Simulation summary

[r²SCAN+U] Cr₂YAsO₈ (Cm): shear modulus = 25 GPa, Young's modulus = 67 GPa
[r2SCAN] Nb₃TaC₄ (Cmmm): energy of formation = -0.65 eV/atom
[Meep, on r²SCAN] Sc₅O₅N (Cm): wire-grid extinction ratio at 193 nm = 20.9 dB, wire-grid transmittance at 193 nm = 31 %
[an optimally tuned hybrid (PBE-based)] zinc-blende BeSe (F-43m): tuned share of exact exchange at short range = 37.4 %, spread of the Wannier function that it's tuned on = 2.22 Å²
[AMSET (on r²SCAN's bands)] pyrite platinum diphosphide: mobility of electrons in the photodiode = 1116.7 cm²/(V s), mobility of holes in the photodiode = 1550.1 cm²/(V s)
[r²SCAN, for the best-conducting or the mean polarisation] Ti₄ScN₆ (Cmcm), wavelength: 5000, thickness: 10 (remark: above a zero of ε1 at 1.05 eV that is too damped to count): energy of the lowest plasmon for the best-conducting or the mean polarisation = 12.47 eV
[r2SCAN] FeV (Fd3̄m): density = 6.88 g/cm³, energy above competing phases = 176 meV/atom, cohesive energy = 4.60 eV/atom, states at Fermi level = 0.54 per eV per atom
[r2SCAN] Pd₃C (R3̄c), (112̄6) surface: surface energy = 1.48 J/m2